Computed values

1. Pd$_{12}$Zn$_{3}$Bi in No. 123, neutral antisite bismuth on the palladium sublattice (site 3 of 5), 32-atom supercell, referenced to the pure elements: PET-OMat-S (machine-learned potential) formation energy 0.1 eV
2. ZrPdSi in No. 62, neutral antisite silicon on the palladium sublattice, 24-atom supercell, referenced to the pure elements: PET-OMat-S+D3(BJ) (machine-learned potential) formation energy 1.2 eV
3. Mo$_{3}$VTe$_{8}$ in No. 187, neutral vacant tellurium site (site 3 of 4), 36-atom supercell, referenced to the pure elements: HSE (remark: doubtful: it includes the strain energy of another functional's geometry) formation energy 1.8 eV
4. W7Mo in R-3m, neutral W vacancy (site 2 of 3), 32-atom cell, Mo-rich: GGA-PBEsol (remark: doubtful) formation energy 3.3 eV
5. VNi7 in P-6m2, neutral Ni vacancy (site 1 of 3), 24-atom cell, Ni-rich: GGA-PBEsol formation energy 1.7 eV
6. silver indium ditelluride in No. 115, neutral vacant tellurium site, 32-atom supercell, referenced to the pure elements: MACE-MPA-0 (machine-learned potential) formation energy 1.9 eV
7. Au$_{4}$Cu in No. 139, neutral vacant gold site (next to 12 Au), 25-site supercell, μ_Au at the Au-rich limit: r²SCAN formation energy 0.5 eV
8. half-Heusler NbIrGe in F-43m, neutral Ir-on-Ge antisite, 48-atom cell, from the pure elements: r²SCAN formation energy 3.7 eV